First-principles data

Crystal, System, Method, Remark, Result
w-AlN:Sb with Sb at 25% of cation sites, "relaxed lattice parameters and positions (zero stress), one Al36Sb12N48 SQS, no configurational averaging", r²SCAN+rVV10, -, effective coordination number of aluminum 4.0; mean bond length of aluminum atoms 1.914 Å; effective coordination number of antimony 3.2; mean bond length of antimony atoms 2.131 Å; effective coordination number of nitrogen 3.6; mean bond length of nitrogen atoms 1.939 Å
"wurtzite AlN with Y on 16.7% of the cation sites, with the dopants confined to every second basal plane", "stress-free, Al40Y8N48 cell", r²SCAN+rVV10, -, effective coordination number of aluminum 4.0; mean bond length of aluminum atoms 1.911 Å; effective coordination number of yttrium 4.0; mean bond length of yttrium atoms 2.183 Å; effective coordination number of nitrogen 3.7; mean bond length of nitrogen atoms 1.927 Å
rock salt Al0.75Sc0.25N with Be on 6.25% of the cation sites and compensating vacancies on 2.08% of the N sites, "stress-free, one quasi-random Al33Sc12Be3N47 cell", r²SCAN+rVV10, -, effective coordination number of aluminum 5.7; mean bond length of aluminum atoms 2.047 Å; effective coordination number of scandium 5.8; mean bond length of scandium atoms 2.151 Å; effective coordination number of beryllium 3.0; mean bond length of beryllium atoms 1.758 Å
Al-doped polar orthorhombic HfO2 (Pca2₁) with Al on 6.25% of cation sites and charge-compensating vacancies on 1.56% of O sites, "(111) layer biaxially strained by -2%, one Hf30Al2O63 quasirandom cell, no configurational averaging", r²SCAN+rVV10, the polar phase is strongly distorted, effective coordination number of aluminum 4.4; mean bond length of aluminum atoms 1.840 Å; effective coordination number of hafnium 6.5; mean bond length of hafnium atoms 2.114 Å; effective coordination number of oxygen 3.2; mean bond length of oxygen atoms 2.094 Å